{"compound": "wurtzite AlN", "space_group": "P6_3mc, No. 186", "system": "substitutional chromium on the aluminum site, total spin moment of 3 μB in the 0 charge state and 4 μB in the -1 charge state", "method": "HISS", "remark": "such values missed their lab check", "vertical emission energy for radiative electron capture at charge state 0 [eV]": 1.85, "vertical photoionisation energy for electron release from charge state -1 [eV]": 3.67, "vertical emission energy for recombination of a valence band hole with the defect in charge state -1 [eV]": 2.95, "vertical hole photoionization energy of the defect in charge state 0 [eV]": 4.77}
{"compound": "amorphous indium gallium oxide with an atomic In:Ga ratio of 1:2", "system": "O atom (bonded to 3 Ga; 3.08 Å from the defect) at interstitial H (charge -1; as H on metal; nearest metals Ga at 1.5 Å, In at 2.7 Å, Ga at 2.8 Å, Ga at 3.5 Å and Ga at 3.6 Å)", "method": "LAK on r2SCAN geometries", "remark": "such values missed their lab check; a learned potential made the glass; usually not the lowest form at this charge; includes a lasting rearrangement of the glass", "electric quadrupole coupling constant C_Q of the O-17 nucleus [MHz]": 4.95}
{"compound": "W", "space_group": "Im-3m", "system": "ordered alloy with Y on 1 of 16 W sites, neutral W15Y cell of symmetry Pm-3m, in tension along [100], other stresses relaxed", "method": "r²SCAN", "relative change in volume ΔV/V0 under 15% tensile strain [%]": 5.4, "relative change in volume ΔV/V0 under 17.5% tensile strain [%]": 5.9}
{"compound": "Al(N(CH3)2)3* → Al(N(CH3)2)2* + N(CH3)2* on the mixed Al/Sc-terminated (111) surface of Al3Sc with 6.9 Cl/nm² preadsorbed", "system": "A = 2.03 nm²", "method": "r2SCAN+rVV10//rev-vdW-DF2", "remark": "the same calculation in rev-vdW-DF2 missed its lab check on clean surfaces' barriers", "transition-state energy relative to the gas-phase reactant [eV]": -0.87, "difference in gas-referenced transition-state energy between the covered and clean surfaces (covered − clean) [eV]": 0.75}
{"compound": "anatase TiO2 with 3 V for Ti and 1 Li for Ti in 16 formula units", "system": "lowest arrangement found, stress-free, space group P1", "method": "r2SCAN+rVV10", "remark": "not checked against measurements", "mean bond distance around Ti [Å]": 1.941, "length of the shortest bond to any titanium atom [Å]": 1.805, "ECoN(Ti)": 5.8, "Δr_max(Ti) from the ideal site [Å]": 0.14, "mean bond distance around V [Å]": 1.785, "length of the shortest bond to any vanadium atom [Å]": 1.621}
{"compound": "amorphous SiO2 with Si-CH3 at a density of 4.1 nm⁻²", "system": "one impact of a neutral 50 eV Ar atom, incident along the normal, on a line that passes 0.98 Å from H 1.2 Å above the top and 1.54 Å from H 1.4 Å above the top, slab at 0 K", "method": "r2SCAN molecular dynamics", "remark": "the total energy wasn't well conserved; one trajectory, not a mean; a learned potential made the glass", "maximum O recoil energy in the slab [eV]": 3.57, "maximum Si recoil energy in the slab [eV]": 1.84, "maximum C recoil energy in the slab [eV]": 6.18, "maximum H recoil energy in the slab [eV]": 1.54}
{"compound": "gaseous Pt(CO)3(py)", "system": "name: tricarbonyl(pyridine)platinum", "method": "ωB97M-V without VV10//ωB97X-D3(BJ)", "remark": "not checked against measurements", "average static electronic dipole polarizability [Å^3]": 22.2}
{"compound": "4H-SiC", "system": "substitutional titanium on the silicon site next to substitutional aluminum on the silicon site, 4H polytype, charge -1, on the Si site with 4 C at 1.89 to 1.90 Å and the Si site with 4 C at 1.88 to 1.89 Å, atom: C with 2 Si at 1.84 Å, 1 Ti at 1.97 Å and 1 Al at 1.98 Å, 2.0 Å from the defect", "method": "r2SCAN ΔSCF", "remark": "such values missed their lab check", "C 1s XPS chemical shift vs. the equivalent site in the defect-free crystal [eV]": -1.38, "ΔEB(C 1s) relative to the perfect-crystal C site average [eV]": -1.35, "C 1s initial-state CLS vs. the equivalent site in defect-free bulk [eV]": -1.20, "final-state contribution to the C 1s core-level shift relative to the same site in the perfect crystal [eV]": -0.18}